DFT results

Within DFT-PBEsol, ordered Mg0.5Zn0.5O [R-3m] (+0.75% biaxial strain in the (11-20) plane) (remark: doubtful) is found to have an average lattice thermal conductivity at room temperature of 9.559 W/m·K, a c-axis phonon thermal conductivity κ_ph at room temperature of 7.946 W/m·K and a mean κ_lat of the monoisotopic crystal at room temperature of 9.774 W/m·K.